pristine (100) surface of TiN, bis(cyclopentadienyl)ruthenium adsorbed on a full inhibitor layer of butylphosphonic acid (bound by BuPO3H2 → PC4H10O3* + ½ H2; 5.6 per nm²), lateral cell area 1.78 nm², under 10 Pa of gas by transition-state theory on rev-vdW-DF2//r2SCAN+rVV10 (remark: not checked against measurements; its electronic state is in doubt; with estimated vibrations) -> log10 of the equilibrium fractional coverage by the intact molecule at 250 °C, ignoring reactions -9.5
amorphous Al2O3 with 7.2 OH per nm², butylamine adsorbed, 1.11 nm² cell, gas at 10 Pa by transition-state theory on optB88-vdW//r2SCAN+rVV10 (remark: not checked against measurements; one patch of a glass that a learned potential made; the slab has a lower form) -> log10 of the equilibrium fractional coverage by the intact molecule at 250 °C, ignoring reactions 0.0
clean ruthenium (0001) surface, tris(dimethylamino)silane adsorbed on a full inhibitor layer of aniline (bound by aniline → C6H6N* + ½ H2; 1.9 per nm²), less one molecule per cell,, lateral cell area 1.57 nm², under 10 Pa of gas by transition-state theory on optB88-vdW//r2SCAN+rVV10 (remark: not checked against measurements; with estimated vibrations) -> log10 of the equilibrium fractional coverage by the intact molecule at 250 °C, ignoring reactions -4.8
amorphous Ta2O5 with 4.7 OH per nm², tricarbonyl(cycloheptatriene)molybdenum adsorbed, 1.27 nm² cell, gas at 10 Pa by transition-state theory on ωB97M-V//r2SCAN+rVV10 (remark: not checked against measurements; one patch of a glass that a learned potential made; the slab has a lower form) -> log10 of the equilibrium fractional coverage by the intact molecule at 250 °C, ignoring reactions -1.9
amorphous HfO2 with 6.7 OH per nm², HfCl4 adsorbed on a full inhibitor layer of pyrrole (bound by pyrrole + OH* → C4H4N* + H2O; 3.3 per nm²), less one molecule per cell,, 1.19 nm² cell, gas at 10 Pa by transition-state theory on optB88-vdW//r2SCAN+rVV10 (remark: not checked against measurements; one patch of a glass that a learned potential made; with estimated vibrations) -> log10 of the equilibrium fractional coverage by the intact molecule at 250 °C, ignoring reactions 0.0
non-crystalline SiO$_2$ with 4.1 surface OH groups per square nanometer, bis(ethylcyclopentadienyl)ruthenium adsorbed on a full inhibitor layer of (dimethylamino)trimethylsilane (bound by SiMe3(NMe2) + H* → SiC3H9* + C2H7N; 2.8 per nm²), lateral cell area 1.45 nm², under 10 Pa of gas by transition-state theory on optB88-vdW//r2SCAN+rVV10 (remark: not checked against measurements; one patch of a glass that a learned potential made; the slab has a lower form; with estimated vibrations) -> log10 of the equilibrium fractional coverage by the intact molecule at 250 °C, ignoring reactions -6.8
bare Mo(110), MoCl5 adsorbed on a full inhibitor layer of tris(dimethylamino)(methyl)silane (bound by SiMe(NMe2)3 → SiC5H15N2* + C2H6N*; 1.3 per nm²), less one molecule per cell,, 1.54 nm² cell, gas at 10 Pa by transition-state theory on optB88-vdW//r2SCAN+rVV10 (remark: not checked against measurements; its electronic state is in doubt; with estimated vibrations) -> log10 of the equilibrium fractional coverage by the intact molecule at 400 °C, ignoring reactions 0.0
clean tungsten (110) surface, methoxo(methyl)bis(methylcyclopentadienyl)hafnium adsorbed on a full inhibitor layer of 3-hexyne (bound by hexyne → C6H9* + ½ H2; 3.4 per nm²), less one molecule per cell,, lateral cell area 1.48 nm², under 10 Pa of gas by transition-state theory on optB88-vdW//r2SCAN+rVV10 (remark: not checked against measurements; with estimated vibrations) -> log10 of the equilibrium fractional coverage by the intact molecule at 250 °C, ignoring reactions -4.6
a-Si$_3$N$_4$ slab terminated by NH$_2$ (4.3 nm⁻²) and NH (4.3 nm⁻²), tricarbonyl(1,3-cyclohexadiene)ruthenium adsorbed on a full inhibitor layer of butanal (bound by butanal → C4H8O*; 0.9 per nm²), lateral cell area 1.16 nm², under 10 Pa of gas by transition-state theory on rev-vdW-DF2//r2SCAN+rVV10 (remark: not checked against measurements; one patch of a glass that a learned potential made; the slab has a lower form; with estimated vibrations) -> log10 of the equilibrium fractional coverage by the intact molecule at 250 °C, ignoring reactions -8.3
2×1-reconstructed Si(100) with both atoms of each dimer terminated by one H apiece, methoxo(methyl)bis(methylcyclopentadienyl)hafnium adsorbed, lateral cell area 1.18 nm², under 10 Pa of gas by transition-state theory on ωB97M-V//r2SCAN+rVV10 (remark: not checked against measurements) -> log10 of the equilibrium fractional coverage by the intact molecule at 250 °C, ignoring reactions -7.4
Cu2O(100) with 5.6 bridging OH per nm² (a model of copper's native oxide), butylphosphonic acid adsorbed, 1.43 nm² cell, gas at 10 Pa by transition-state theory on rev-vdW-DF2//r2SCAN+rVV10 (remark: not checked against measurements) -> log10 of the equilibrium fractional coverage by the intact molecule at 250 °C, ignoring reactions -3.7
clean C54-TiSi$_2$(001), tetrakis(dimethylamido)hafnium adsorbed on a full inhibitor layer of acetic acid (bound by AcOH → C2H3O2* + H*; 3.2 per nm²), less one molecule per cell,, lateral cell area 1.57 nm², under 10 Pa of gas by transition-state theory on rev-vdW-DF2//r2SCAN+rVV10 (remark: not checked against measurements; the slab has a lower form; with estimated vibrations) -> log10 of the equilibrium fractional coverage by the intact molecule at 250 °C, ignoring reactions -6.2
bare Cu(110), (dimethylamino)trimethylsilane adsorbed, 1.08 nm² cell, gas at 10 Pa by transition-state theory on r2SCAN+rVV10 -> log10 of the equilibrium fractional coverage by the intact molecule at 250 °C, ignoring reactions -1.9
clean cobalt (0001) surface, tricarbonyl(trimethylenemethane)ruthenium adsorbed on a full inhibitor layer of acetic acid (bound by AcOH → C2H3O2* + ½ H2; 6.8 per nm²), lateral cell area 1.47 nm², under 10 Pa of gas by transition-state theory on r2SCAN+rVV10 (remark: not checked against measurements; with estimated vibrations) -> log10 of the equilibrium fractional coverage by the intact molecule at 250 °C, ignoring reactions -11.3
native oxide of molybdenum, modeled as amorphous MoO$_3$ with 4.1 OH per nm², MoO2Cl2 adsorbed on a full inhibitor layer of (dimethylamino)trimethylsilane (bound by SiMe3(NMe2) + H* → SiC3H9* + C2H7N; 2.7 per nm²), less one molecule per cell,, lateral cell area 1.46 nm², under 10 Pa of gas by transition-state theory on ωB97M-V//r2SCAN+rVV10 (remark: not checked against measurements; one patch of a glass that a learned potential made; with estimated vibrations) -> log10 of the equilibrium fractional coverage by the intact molecule at 400 °C, ignoring reactions -7.0